Relaxed structures from a DFT study of an Al vacancy near the interface of SiO2 on the polar faces of Al0.25Ga0.75N

They can include metastable forms and reference structures, such as a clean host or a free molecule. Learned potentials proposed many of the starting structures, and made any amorphous part.

A periodic cell (Al19Ga59H6N75O73Si33, charge -1, net moment 2 μB), relaxed in HSE06:
265
Lattice="11.4786 0 0 -0.4415 11.4701 0 0.8757 -0.6175 24.9292" pbc="T T T"
N 8.525 7.177 0.504
N 2.345 8.836 0.463
N 4.662 11.065 0.601
N 9.446 4.156 0.679
N 6.274 4.895 0.743
N 3.334 5.716 0.729
N 0.204 6.444 0.715
N 5.453 7.939 0.704
N 1.077 3.395 0.848
N 10.801 9.566 0.849
N 1.931 0.419 0.879
N 10.416 1.136 0.926
N 7.266 1.907 0.869
N 4.174 2.689 0.948
N 7.823 10.33 0.87
Ga 10.338 7.714 1.237
Ga 4.133 9.305 1.244
Ga 3.792 0.848 1.339
Ga 11.197 4.698 1.346
Ga 8.068 5.401 1.252
Ga 1.964 7.036 1.286
Ga 7.252 8.516 1.326
Al 1.101 10.065 1.292
Ga 6.827 0.092 1.368
Ga 9.057 2.395 1.408
Ga 2.831 3.971 1.429
Al 5.06 6.177 1.388
Al 9.536 10.859 1.439
Al 0.636 1.659 1.459
Ga 5.947 3.173 1.497
N 8.089 5.449 3.227
N 10.329 7.726 3.205
N 4.158 9.236 3.235
N 1.159 9.986 3.208
N 6.815 0.098 3.31
N 3.782 0.86 3.302
N 0.677 1.655 3.316
N 9.028 2.412 3.344
N 11.222 4.697 3.283
N 5.058 6.23 3.281
N 2.025 7.028 3.263
N 7.204 8.487 3.269
N 9.504 10.803 3.304
N 5.958 3.215 3.399
N 2.858 4.006 3.353
Ga 1.997 0.337 3.874
Ga 10.379 1.133 3.93
Ga 9.446 4.217 3.928
Al 6.374 4.984 3.919
Al 3.314 5.757 3.916
Ga 0.219 6.487 3.88
Ga 8.572 7.218 3.88
Al 5.464 7.997 3.898
Al 2.445 8.77 3.915
Ga 10.835 9.504 3.862
Ga 7.718 10.288 3.897
Ga 7.261 1.889 3.962
Ga 4.175 2.672 3.95
Ga 1.084 3.446 3.952
Ga 4.622 11.018 3.956
N 1.987 0.354 5.807
N 6.4 4.979 5.793
N 3.286 5.77 5.796
N 0.248 6.458 5.843
N 8.598 7.238 5.818
N 5.462 8.046 5.812
N 2.478 8.757 5.845
N 10.83 9.515 5.803
N 7.692 10.327 5.837
N 10.381 1.122 5.858
N 7.255 1.859 5.884
N 4.172 2.677 5.877
N 1.054 3.455 5.875
N 9.509 4.223 5.867
N 4.654 11.013 5.922
Al 6.843 0.106 6.45
Ga 9.044 2.409 6.449
Al 1.994 6.989 6.421
Ga 7.241 8.509 6.411
Ga 1.109 10.05 6.447
Ga 9.493 10.789 6.44
Ga 3.74 0.874 6.459
Ga 0.678 1.637 6.475
Ga 5.959 3.208 6.491
Ga 2.838 3.988 6.471
Al 11.248 4.707 6.461
Ga 8.136 5.466 6.513
Ga 10.369 7.742 6.46
Ga 5.075 6.242 6.55
Al 4.215 9.257 6.596
N 6.865 0.139 8.33
N 11.25 4.675 8.345
N 1.989 6.974 8.313
N 7.512 8.555 8.315
N 3.685 0.969 8.392
N 0.71 1.591 8.412
N 9.054 2.396 8.364
N 5.945 3.2 8.436
N 2.84 3.946 8.397
N 5.112 6.087 8.425
N 10.368 7.76 8.403
N 1.075 10.133 8.395
N 9.508 10.788 8.374
N 8.108 5.428 8.465
N 4.152 9.37 8.527
Al 4.167 2.728 8.923
Ga 2.338 8.782 8.886
Ga 4.629 11.212 8.903
Ga 10.385 1.123 8.956
Ga 7.289 1.927 9.014
Ga 1.097 3.395 9.049
Ga 9.49 4.165 9.02
Ga 3.386 5.724 9.024
Ga 0.215 6.459 8.959
Ga 7.729 10.339 8.997
Al 2.007 0.38 9.065
Al 6.363 4.96 9.12
Ga 8.62 7.185 9.114
Ga 10.832 9.539 9.073
Al 4.306 9.195 10.555
N 4.15 2.706 10.756
N 2.508 8.71 10.849
N 10.371 1.121 10.857
N 9.514 4.097 10.931
N 0.283 6.492 10.887
N 7.787 10.277 10.91
N 4.663 11.036 10.87
N 2.062 0.371 11.012
N 7.332 1.9 10.96
N 1.052 3.294 11
N 3.288 5.719 11.018
N 8.649 7.209 11.037
N 10.927 9.562 11.05
N 6.381 4.898 11.105
Al 2.009 6.99 11.215
N 5.548 7.98 11.303
Ga 6.867 0.092 11.499
Ga 3.884 0.949 11.461
Ga 11.279 4.676 11.535
Ga 9.548 10.821 11.451
Al 0.613 1.512 11.587
Al 9.089 2.358 11.552
Ga 5.879 3.048 11.55
Ga 2.823 3.878 11.627
Ga 8.22 5.38 11.647
Ga 10.448 7.737 11.736
Ga 7.395 8.522 11.7
Ga 1.289 10.025 11.706
Ga 5.034 6.139 11.839
O 5.059 1.949 13.003
O 11.668 0.879 13.169
O 9.322 2.097 13.242
H 2.871 3.804 13.152
O 6.947 -0.076 13.267
O 11.372 5.133 13.281
H 10.558 7.835 13.261
O 8.678 5.225 13.379
O 1.793 9.711 13.433
O 7.575 8.908 13.466
O 4.951 6.035 13.669
O 9.024 11.031 13.924
Si 10.271 1.032 13.985
Si 7.449 10.392 14.071
Si 10.062 5.228 14.192
O 3.204 7.734 14.547
Si 5.142 2.263 14.609
O 6.321 3.401 14.741
Si 2.705 9.276 14.671
O 4.053 10.189 14.733
Si 4.052 6.41 14.951
O 3.68 2.75 15.111
O 10.122 4.005 15.24
O 2.922 5.265 15.241
O 10.042 6.542 15.176
O 5.523 1.006 15.532
O 10.632 1.463 15.501
O 6.664 10.351 15.509
O 1.111 3.257 15.706
Si 5.13 10.873 15.733
Si 2.644 3.776 15.807
O 7.671 5.601 15.86
Si 11.029 2.953 16.021
Si 7.04 4.089 16.026
O 1.912 9.407 16.072
Si 8.877 6.652 16.27
O 4.93 6.622 16.351
O 8.568 8.244 16.516
O 8.06 3.036 16.703
O 10.87 9.6 16.663
O 5.838 4.292 17.096
O 4.644 10.518 17.238
Si 0.877 9.326 17.279
Si 9.408 9.373 17.328
O 2.932 3.796 17.377
O 10.54 3.037 17.582
Si 5.494 5.774 17.646
O 8.541 10.728 17.551
O 9.373 6.151 17.731
Si 8.974 2.953 18.043
O 0.94 7.871 18.026
O 1.275 10.489 18.357
O 6.831 6.266 18.481
O 4.32 5.607 18.74
O 8.727 1.562 18.806
Si 3.068 4.575 18.758
O 9.795 8.931 18.845
Si 4.783 10.96 18.783
Si 8.347 0.004 18.861
Si 8.337 5.752 18.907
O 6.772 -0.166 18.998
O 1.756 5.481 19.04
O 4.382 0.857 19.051
O 8.485 4.14 19.052
Si 1.307 7.002 19.35
O 4.315 9.718 19.738
O 3.316 3.372 19.796
Si 1.572 -0.418 19.871
O 2.052 1.113 20.074
Si 3.535 1.801 20.072
O 2.548 7.743 20.07
Si 9.827 9.845 20.187
O 8.524 10.782 20.195
O 8.825 6.456 20.274
O 11.502 6.853 20.341
O 11.07 10.866 20.306
Si 3.199 9.067 20.723
O 2.035 10.178 20.881
Si 10.085 7.107 21.055
O 9.885 8.697 21.304
O 4.377 1.854 21.448
O 5.837 -0.264 22.091
O 3.657 8.649 22.232
Si 5.278 1.152 22.567
O 10.049 6.456 22.562
O 5.387 4.214 23.226
O 6.16 8.64 23.18
O 6.458 1.951 23.342
O 11.498 4.313 23.279
O 1.597 7.315 23.274
O 10.27 1.926 23.371
O 8.809 4.084 23.39
O 2.795 4.7 23.357
O 7.407 6.255 23.424
O 1.592 0.859 23.514
Ga 6.053 10.38 23.541
O 8.24 -0.562 23.593
O 4.695 6.624 23.564
O 8.732 8.332 23.619
Si 2.751 8.371 23.569
O 10.367 10.34 23.639
O 4.166 0.658 23.716
Ga 7.045 3.718 23.724
Ga 1.236 5.573 23.694
Si 8.957 6.749 23.71
O 2.068 9.857 23.707
Si 10.249 3.467 23.795
Ga 11.324 0.585 23.88
Si 4.241 5.082 23.862
Si 6.168 7.245 23.863
Si 8.896 9.858 24.034
Si 2.77 -0.059 24.051
H 8.108 1.25 24.776
H 1.982 2.761 24.754
H 11.629 9.045 24.759
H 5.136 2.094 24.863

A periodic cell (Al19Ga59H6N75O73Si33, charge -1, net moment 2 μB), relaxed in HSE06:
265
Lattice="11.4786 0 0 -0.4415 11.4701 0 0.8757 -0.6175 24.9292" pbc="T T T"
N 2.3 8.831 0.436
N 8.496 7.172 0.483
N 4.625 11.055 0.579
N 9.407 4.148 0.673
N 6.241 4.883 0.734
N 3.296 5.705 0.708
N 0.16 6.434 0.695
N 5.424 7.925 0.679
N 1.033 3.383 0.847
N 10.758 9.557 0.833
N 7.789 10.317 0.841
N 1.88 0.407 0.862
N 10.375 1.129 0.924
N 7.229 1.901 0.857
N 4.134 2.686 0.94
Ga 8.032 5.397 1.24
Ga 10.299 7.707 1.228
Ga 4.093 9.293 1.208
Ga 6.796 0.083 1.339
Ga 3.744 0.841 1.31
Ga 11.155 4.691 1.34
Ga 1.92 7.023 1.256
Ga 7.221 8.507 1.3
Al 1.052 10.058 1.278
Ga 9.014 2.388 1.407
Ga 2.788 3.962 1.42
Al 5.02 6.163 1.365
Al 9.493 10.85 1.431
Al 0.595 1.646 1.463
Ga 5.908 3.16 1.493
N 8.039 5.44 3.219
N 1.968 7.007 3.228
N 10.28 7.717 3.198
N 7.162 8.481 3.241
N 4.103 9.225 3.196
N 1.099 9.981 3.187
N 6.776 0.092 3.277
N 3.723 0.854 3.271
N 0.628 1.638 3.321
N 8.976 2.402 3.344
N 2.806 3.989 3.347
N 11.169 4.686 3.28
N 5.005 6.211 3.259
N 9.451 10.792 3.297
N 5.908 3.197 3.398
Al 5.418 7.987 3.838
Ga 1.953 0.32 3.883
Ga 10.325 1.119 3.931
Ga 4.121 2.65 3.949
Ga 1.03 3.432 3.947
Ga 9.392 4.205 3.927
Al 6.325 4.966 3.901
Al 3.252 5.743 3.888
Ga 0.166 6.479 3.874
Ga 8.521 7.211 3.871
Al 2.378 8.753 3.865
Ga 10.784 9.497 3.865
Ga 7.663 10.282 3.892
Ga 4.575 11.025 3.901
Ga 7.21 1.87 3.967
N 5.409 8.026 5.743
N 1.94 0.331 5.822
N 6.335 4.964 5.785
N 3.216 5.752 5.777
N 0.183 6.448 5.842
N 8.53 7.231 5.81
N 2.386 8.726 5.764
N 10.769 9.508 5.807
N 7.623 10.322 5.834
N 4.606 11.025 5.838
N 10.317 1.109 5.859
N 7.192 1.841 5.897
N 4.113 2.65 5.882
N 0.993 3.44 5.872
N 9.439 4.212 5.87
Ga 5.001 6.247 6.422
Al 1.929 6.987 6.416
Ga 7.17 8.51 6.4
Al 4.122 9.271 6.439
Al 6.759 0.084 6.475
Ga 3.706 0.83 6.495
Ga 0.617 1.614 6.471
Ga 8.98 2.393 6.462
Ga 5.896 3.189 6.49
Ga 2.779 3.96 6.457
Al 11.183 4.695 6.453
Ga 8.074 5.465 6.516
Ga 10.298 7.739 6.461
Ga 1.062 10.015 6.466
Ga 9.426 10.777 6.452
N 4.067 9.346 8.245
N 11.181 4.667 8.333
N 5.006 5.948 8.348
N 1.931 6.962 8.317
N 7.425 8.546 8.305
N 6.754 0.107 8.368
N 3.663 0.906 8.442
N 0.638 1.575 8.408
N 8.974 2.382 8.379
N 5.869 3.218 8.445
N 2.796 3.916 8.388
N 10.28 7.76 8.407
N 1.037 10.079 8.419
N 9.433 10.774 8.386
N 8.037 5.437 8.472
Al 4.109 2.681 8.945
Ga 0.133 6.463 8.941
Ga 2.439 8.769 8.919
Al 1.945 0.351 9.023
Ga 10.307 1.1 8.98
Ga 7.202 1.891 9.031
Ga 1.026 3.384 9.033
Ga 9.422 4.159 9.023
Ga 7.644 10.319 9.028
Ga 4.552 10.976 9.012
Ga 3.237 5.687 9.058
Ga 10.771 9.535 9.08
Al 6.359 4.915 9.189
Ga 8.535 7.203 9.151
N 4.079 2.723 10.788
N 10.287 1.108 10.886
N 9.428 4.11 10.932
N 0.159 6.488 10.864
N 2.369 8.69 10.86
N 7.665 10.273 10.931
N 1.957 0.374 10.972
N 7.247 1.906 10.976
N 0.984 3.31 10.971
N 3.205 5.722 11.026
N 4.517 11.008 11.014
N 6.309 4.935 11.128
N 8.516 7.244 11.073
N 10.813 9.577 11.081
Al 1.884 6.963 11.18
Ga 3.764 0.966 11.394
Ga 6.765 0.098 11.529
Al 0.542 1.544 11.545
Ga 11.197 4.676 11.522
Ga 9.405 10.816 11.544
Al 9.013 2.371 11.55
Ga 5.815 3.083 11.602
Ga 1.179 10.031 11.567
Ga 2.744 3.897 11.658
Ga 8.153 5.409 11.688
Ga 10.32 7.743 11.744
N 5.32 8.089 11.682
Al 3.965 9.3 11.716
Ga 7.152 8.527 11.777
Ga 4.97 6.254 11.914
O 5.127 2.051 13.062
O 2.615 9.734 13.139
O 11.735 1.033 13.187
O 9.326 2.196 13.245
H 2.743 3.776 13.184
O 6.951 -0.09 13.296
O 11.378 5.133 13.266
H 10.586 7.826 13.256
O 8.697 5.256 13.404
O 7.729 8.957 13.488
O 4.888 5.824 13.722
O 9.109 11.113 13.734
Si 10.312 1.143 13.947
Si 7.549 10.434 14.052
Si 10.087 5.245 14.205
Si 5.23 2.318 14.659
O 3.317 7.696 14.656
Si 3.001 9.27 14.685
O 6.425 3.426 14.829
O 4.364 10.078 14.928
Si 4.103 6.319 15.023
O 3.763 2.784 15.166
O 10.091 6.564 15.189
O 10.187 4.038 15.274
O 2.903 5.27 15.383
O 10.619 1.486 15.496
O 5.605 1.041 15.566
O 6.927 10.499 15.564
O 1.167 3.205 15.744
O 1.886 9.516 15.839
Si 5.377 10.94 15.839
Si 2.686 3.749 15.877
O 7.755 5.6 15.936
Si 11.075 2.959 16.043
Si 7.142 4.083 16.116
Si 8.953 6.673 16.309
O 5.029 6.556 16.386
O 8.636 8.265 16.558
O 10.918 9.652 16.668
O 8.163 3.025 16.785
O 5.954 4.262 17.207
Si 0.967 9.381 17.171
O 4.915 10.593 17.347
O 2.994 3.73 17.448
Si 9.472 9.395 17.372
O 10.639 3.046 17.615
Si 5.59 5.755 17.707
O 8.617 10.747 17.659
O 9.468 6.18 17.767
O 1.066 7.928 17.93
Si 9.088 2.969 18.118
O 1.43 10.528 18.242
O 6.918 6.277 18.535
Si 3.132 4.592 18.781
O 4.393 5.612 18.775
Si 5.38 -0.447 18.898
O 8.884 1.59 18.915
Si 8.434 5.781 18.946
O 9.879 8.915 18.869
Si 8.475 0.04 18.986
O 1.829 5.531 18.979
O 4.495 0.902 19.112
O 8.604 4.172 19.108
O 6.903 -0.069 19.198
Si 1.387 7.056 19.28
Si 1.686 -0.381 19.761
O 4.442 9.74 19.781
O 3.375 3.431 19.865
O 2.111 1.163 19.971
O 2.619 7.801 20.01
Si 3.588 1.849 20.084
Si 9.961 9.845 20.2
O 11.191 10.88 20.188
O 8.912 6.51 20.302
O 11.588 6.881 20.284
O 8.662 10.781 20.292
Si 3.273 9.101 20.71
O 2.136 10.245 20.806
Si 10.199 7.129 21.064
O 10.071 8.722 21.334
O 4.35 1.873 21.502
O 5.803 -0.264 22.095
O 3.645 8.657 22.233
Si 5.255 1.146 22.595
O 10.11 6.464 22.57
O 5.364 4.194 23.216
O 1.57 7.304 23.24
O 6.155 8.626 23.155
O 11.482 4.279 23.273
O 2.767 4.7 23.333
O 6.442 1.936 23.368
O 10.222 1.915 23.367
O 8.786 4.089 23.375
O 7.41 6.252 23.394
O 1.558 0.868 23.498
O 4.688 6.605 23.537
Si 2.707 8.375 23.547
Ga 6.028 10.361 23.531
O 8.212 -0.571 23.574
O 8.736 8.329 23.566
O 10.343 10.347 23.626
O 4.136 0.641 23.731
Ga 7.025 3.711 23.72
Ga 1.203 5.563 23.675
Si 8.962 6.746 23.679
O 2.016 9.858 23.668
Si 10.218 3.456 23.788
Si 4.215 5.071 23.839
Si 6.159 7.228 23.836
Ga 11.292 0.589 23.879
Si 2.724 -0.064 24.037
Si 8.874 9.852 24.006
H 11.579 9.039 24.744
H 8.071 1.257 24.763
H 1.934 2.743 24.753
H 5.104 2.106 24.858

A periodic cell (Al19Ga59H6N75O73Si33, charge -2, net moment 1 μB), relaxed in HSE06:
265
Lattice="11.4786 0 0 -0.4415 11.4701 0 0.8757 -0.6175 24.9292" pbc="T T T"
N 8.522 7.176 0.496
N 2.34 8.835 0.452
N 4.659 11.062 0.594
N 9.443 4.153 0.67
N 6.271 4.89 0.733
N 3.33 5.711 0.718
N 0.198 6.441 0.706
N 5.45 7.935 0.695
N 1.071 3.391 0.841
N 10.797 9.564 0.841
N 1.925 0.416 0.868
N 10.412 1.133 0.92
N 7.264 1.903 0.86
N 4.169 2.685 0.937
N 7.821 10.328 0.86
Ga 8.065 5.398 1.25
Ga 10.334 7.713 1.238
Ga 4.128 9.301 1.241
Ga 3.786 0.845 1.339
Ga 11.192 4.695 1.346
Ga 1.958 7.032 1.281
Ga 7.249 8.513 1.324
Al 1.095 10.063 1.292
Ga 6.825 0.09 1.367
Ga 9.053 2.393 1.408
Ga 2.826 3.965 1.425
Al 5.055 6.172 1.382
Al 9.531 10.856 1.44
Al 0.632 1.655 1.46
Ga 5.943 3.167 1.492
N 8.085 5.446 3.217
N 2.017 7.025 3.248
N 10.324 7.724 3.2
N 4.151 9.233 3.223
N 1.151 9.985 3.2
N 6.811 0.095 3.301
N 3.775 0.857 3.293
N 0.671 1.651 3.313
N 9.023 2.409 3.339
N 2.851 4 3.343
N 11.216 4.694 3.278
N 5.052 6.225 3.269
N 7.2 8.485 3.26
N 9.498 10.801 3.3
N 5.953 3.209 3.389
Ga 1.992 0.334 3.882
Ga 10.373 1.129 3.937
Ga 9.44 4.213 3.933
Al 6.37 4.977 3.914
Al 3.305 5.753 3.909
Ga 0.213 6.485 3.885
Ga 8.567 7.215 3.882
Al 5.458 7.993 3.893
Al 2.437 8.767 3.91
Ga 10.829 9.502 3.869
Ga 7.711 10.286 3.903
Ga 7.255 1.886 3.967
Ga 4.169 2.669 3.954
Ga 1.078 3.443 3.955
Ga 4.617 11.017 3.954
N 1.981 0.351 5.809
N 6.4 4.97 5.777
N 3.268 5.766 5.778
N 0.238 6.458 5.84
N 8.59 7.236 5.812
N 5.454 8.041 5.795
N 2.465 8.754 5.824
N 10.823 9.513 5.803
N 7.684 10.323 5.835
N 10.373 1.118 5.858
N 7.249 1.855 5.883
N 4.167 2.675 5.873
N 1.045 3.451 5.872
N 9.502 4.22 5.866
N 4.649 11.015 5.904
Al 1.988 6.991 6.426
Ga 7.227 8.504 6.416
Al 6.833 0.101 6.46
Ga 3.738 0.869 6.471
Ga 0.67 1.633 6.485
Ga 9.037 2.405 6.462
Ga 5.954 3.209 6.501
Ga 2.832 3.988 6.477
Al 11.241 4.705 6.466
Ga 8.126 5.466 6.521
Ga 5.062 6.228 6.536
Ga 10.358 7.742 6.472
Ga 1.106 10.043 6.46
Ga 9.484 10.785 6.454
Al 4.204 9.256 6.587
N 6.853 0.131 8.333
N 11.241 4.678 8.342
N 1.983 6.981 8.31
N 7.513 8.554 8.31
N 3.681 0.965 8.397
N 0.697 1.588 8.416
N 9.047 2.392 8.372
N 5.943 3.19 8.438
N 2.829 3.939 8.394
N 5.094 6.04 8.38
N 10.357 7.761 8.409
N 1.069 10.127 8.401
N 9.499 10.786 8.381
N 8.1 5.431 8.464
N 4.139 9.374 8.476
Al 4.162 2.727 8.927
Ga 2.368 8.79 8.9
Ga 4.614 11.172 8.918
Ga 10.375 1.115 8.979
Ga 7.278 1.916 9.025
Ga 9.48 4.168 9.026
Ga 3.387 5.727 9.027
Ga 0.212 6.464 8.964
Ga 7.715 10.33 9.015
Al 2 0.376 9.066
Ga 1.09 3.396 9.05
Al 6.349 4.965 9.127
Ga 8.604 7.188 9.14
Ga 10.826 9.539 9.089
Al 4.347 9.151 10.698
N 4.144 2.712 10.76
N 10.364 1.114 10.881
N 9.51 4.102 10.933
N 0.278 6.495 10.887
N 2.499 8.716 10.853
N 7.77 10.275 10.917
N 4.648 11.04 10.878
N 2.05 0.373 11.01
N 7.325 1.901 10.968
N 1.049 3.303 10.993
N 3.287 5.722 11.012
N 6.377 4.902 11.103
N 8.646 7.217 11.055
N 10.917 9.569 11.064
Al 2.008 6.991 11.206
Ga 3.875 0.952 11.444
N 5.534 8 11.352
Ga 6.855 0.087 11.5
Ga 11.276 4.683 11.53
Ga 9.516 10.807 11.483
Al 0.615 1.528 11.585
Al 9.081 2.366 11.554
Ga 5.875 3.069 11.551
Ga 2.826 3.901 11.627
Ga 8.207 5.391 11.648
Ga 10.427 7.74 11.742
Ga 7.291 8.5 11.712
Ga 1.287 10.021 11.703
Ga 5.059 6.247 11.824
O 5.068 1.966 13.008
O 11.707 0.97 13.198
H 2.832 3.79 13.154
O 6.964 -0.073 13.272
O 9.329 2.146 13.252
O 11.373 5.119 13.286
H 10.611 7.827 13.262
O 8.679 5.221 13.386
O 1.816 9.73 13.436
O 7.689 8.93 13.463
O 4.92 5.96 13.669
O 9.063 11.073 13.875
Si 10.29 1.083 13.976
Si 7.491 10.398 14.052
Si 10.063 5.231 14.19
Si 5.154 2.269 14.607
O 3.212 7.727 14.555
Si 2.731 9.272 14.663
O 4.083 10.178 14.741
O 6.339 3.398 14.757
Si 4.054 6.391 14.94
O 3.696 2.758 15.125
O 10.043 6.552 15.174
O 10.132 4.032 15.271
O 2.903 5.273 15.281
O 5.533 1.007 15.53
O 10.615 1.479 15.513
O 6.709 10.365 15.501
O 1.117 3.247 15.726
Si 5.17 10.874 15.717
Si 2.648 3.772 15.815
O 7.675 5.604 15.874
Si 11.032 2.963 16.034
Si 7.051 4.089 16.034
O 1.929 9.409 16.068
O 4.938 6.614 16.348
Si 8.884 6.656 16.269
O 8.574 8.247 16.532
O 8.072 3.04 16.72
O 10.879 9.604 16.665
O 5.853 4.289 17.113
O 4.692 10.517 17.233
Si 0.891 9.325 17.268
Si 9.418 9.377 17.332
O 2.94 3.776 17.39
O 10.552 3.042 17.602
Si 5.501 5.776 17.641
O 8.556 10.734 17.566
O 9.381 6.153 17.733
O 0.946 7.872 18.021
Si 8.985 2.96 18.057
O 1.288 10.486 18.351
O 6.835 6.271 18.487
O 4.327 5.609 18.739
O 8.738 1.569 18.825
Si 3.08 4.574 18.757
O 9.81 8.936 18.849
Si 4.803 10.961 18.775
Si 8.361 0.01 18.875
Si 8.342 5.76 18.907
O 6.788 -0.16 19.023
O 4.395 0.856 19.039
O 1.767 5.481 19.04
O 8.494 4.148 19.066
Si 1.315 7.002 19.343
O 4.326 9.719 19.731
O 3.332 3.378 19.805
Si 1.586 -0.415 19.861
O 2.064 1.118 20.058
Si 3.549 1.803 20.06
O 2.553 7.748 20.062
Si 9.845 9.85 20.19
O 8.542 10.786 20.207
O 8.831 6.469 20.273
O 11.511 6.849 20.336
O 11.087 10.873 20.302
Si 3.209 9.07 20.716
O 2.05 10.186 20.874
Si 10.096 7.11 21.053
O 9.911 8.701 21.306
O 4.389 1.846 21.437
O 5.835 -0.275 22.091
O 3.658 8.646 22.226
Si 5.281 1.144 22.562
O 10.053 6.455 22.559
O 5.384 4.205 23.219
O 6.161 8.635 23.171
O 6.462 1.945 23.332
O 11.494 4.311 23.269
O 2.792 4.7 23.345
O 1.595 7.312 23.262
O 10.272 1.924 23.359
O 8.806 4.076 23.377
O 7.41 6.253 23.416
O 1.589 0.858 23.502
Ga 6.051 10.373 23.545
O 8.238 -0.566 23.582
O 4.698 6.616 23.552
O 8.734 8.332 23.605
Si 2.747 8.371 23.562
O 10.363 10.341 23.625
O 4.161 0.659 23.706
Ga 7.043 3.713 23.721
Ga 1.232 5.571 23.69
Si 8.957 6.75 23.705
O 2.065 9.858 23.69
Si 10.246 3.464 23.788
Ga 11.322 0.584 23.878
Si 4.238 5.077 23.855
Si 6.168 7.24 23.857
Si 2.765 -0.06 24.043
Si 8.895 9.857 24.026
H 1.973 2.755 24.748
H 8.108 1.246 24.767
H 11.624 9.044 24.752
H 5.128 2.09 24.854
